Compound	Case	Method	Remark	Result
parallel bilayer BN on the sliding pathway with initial state Ab Bc and final state Ab Ca	at -4% biaxial strain, sites lettered from the bottom, anions in capitals	optB86b-vdW	not checked against measurements; sensitive to the choice of valence shells	interlayer adhesion energy 25.15 meV/Å^2; interlayer slip barrier 3.69 meV per unit cell; sliding barrier per area ΔE/A 0.734 meV/Å^2; interlayer shear strength 262 MPa
a 4-layer stack of MoSe2 in AbA BcB AbA BaB stacking	sites lettered from the bottom, anions in capitals	r2SCAN+rVV10	not checked against measurements	binding energy per interface between layers 21.84 meV/Å^2; potential step ΔV (upper minus lower vacuum) 0.6 mV; P_2D (out of plane, positive upward) 0.005 pC/m
5-layer stack of MoS2 in AbA BcB CaC AcA CaC stacking	sites lettered from the bottom, anions in capitals	r2SCAN+rVV10	not checked against measurements	binding energy per interface between layers 22.25 meV/Å^2; potential step ΔV (upper minus lower vacuum) -112.7 mV; P_2D (out of plane, positive upward) -0.998 pC/m
a 3-layer stack of WS2 in AbA BcB CbC stacking	sites lettered from the bottom, anions in capitals	LDA	not checked against measurements; the LDA lacks long-range dispersion	binding energy per interface between layers 12.42 meV/Å^2
bilayer of WSSe (S-W-Se from the bottom) on MoSe2 sliding from AbA BcB to AbA CaC stacking	sites lettered from the bottom, anions in capitals, strained to a common lattice	optB86b-vdW	not checked against measurements; sensitive to the choice of valence shells	interlayer binding energy (in AbA BcB stacking) 25.15 meV/Å²; sliding barrier (out of AbA BcB stacking) 19.09 meV per unit cell; sliding barrier per area (out of AbA BcB stacking) 2.076 meV/Å²; activation barrier Ea for lateral sliding from the AbA CaC stacking order 13.38 meV per unit cell; peak interlayer shear stress (out of AbA BcB stacking) 537 MPa
2L α-In₂Se₃ (tetrahedral sides outward, AbBcA/BaCcB → AbBcA/CbAaC sliding)	at +4% biaxial strain, sites lettered from the bottom, anions in capitals	optB86b-vdW	not checked against measurements; rough, as the gap is nearly or fully closed; sensitive to the choice of valence shells	interlayer adhesion energy 20.71 meV/Å^2; interlayer shear strength 432 MPa
antiparallel BL PtS₂ in the AbC AcB → AbC BaC sliding transition	sites lettered from the bottom, anions in capitals	optB86b-vdW	not checked against measurements; sensitive to the choice of valence shells	interlayer adhesion energy 23.44 meV/Å^2; interlayer slip barrier 24.70 meV per unit cell; sliding barrier per area ΔE/A 2.271 meV/Å^2; interlayer shear strength 565 MPa